DFT results

formula, space group, theory, E_f [eV/atom]
lanthanum gold silicide (LaAuSi₃), P2/m, r²SCAN, -0.5
C₄H₅N₃, C2/c, r2SCAN+rVV10, 0.0
Y-Mg-In compound Y₂Mg₃In, Fmmm, r²SCAN, -0.3
Y-Ni-Al compound Y₆NiAl₂, P6̄2m, r²SCAN, -0.3